First-principles data

DFT (r2SCAN) predicts that Cs1 O8 Rb1 Se2 Sr1 (R3m) (remark: doubtful) has a hole conductivity effective mass (directional harmonic mean) of 8.248 m0.
DFT (r2SCAN) predicts that Bi1 Ti2 (I4/mmm) ((100)-plane biaxial strain: +2%) (remark: without LO-TO splitting) has a top zone-centre optical mode of 275 cm⁻¹.
DFT (PBEsol) gives Al2 Ba1 Ca1 In2 Te8 (P422) a bulk modulus K of 25 GPa.
MACE-MPA-0 (machine-learned potential) predicts that CaPdP2O6 (R3) (remark: doubtful: the cell is unstable against strain in DFT) has a C44 of 2.01 GPa and an isotropic Poisson ratio (VRH) of 0.325.
WC predicts that Ba3 Sr1 (P4/mmm) has an avg. Fermi velocity vF of 3.797 10⁵ m/s.
DD-r2SCANH predicts that Ba2 Ca1 O3 S3 Zn3 (R3) (under biaxial strain of -4.5% in the (0001) plane, other dimensions fixed) has a calculated minimum direct band gap of 4.991 eV.
DFT (PBEsol) gives Hf1 Pt2 Zr3 (P4mm) a D(E) averaged from about 0.2 eV below to about 0.2 eV above EF of 0.509 states/eV per atom, a Voigt–Reuss–Hill shear modulus of 61.67 GPa, a modulus of elasticity (Hill average) of 163.2 GPa, a C11 of 244.2 GPa, a C12 of 121.4 GPa and a C13 of 123.0 GPa.
SevenNet-l3i5 (machine-learned potential) gives Ta7NbMo4 (I4/mmm) a bulk modulus K of 201 GPa.